DFT results

We ran DFT-HSE06 on an O vacancy with added H and F near the interface of orthorhombic Hf0.5Zr0.5O2(100) on amorphous SiO2 (at a depth of 0.7 Å in orthorhombic Hf0.5Zr0.5O2, measured from interface 1) (remark: one site in one model; a metastable level; this method missed its lab check) and found that its trap level Et(+2/+1) referenced to EV of orthorhombic Hf0.5Zr0.5O2 is 5.34 eV and its trap level Et(-1/-2) referenced to EV of orthorhombic Hf0.5Zr0.5O2 is 5.15 eV.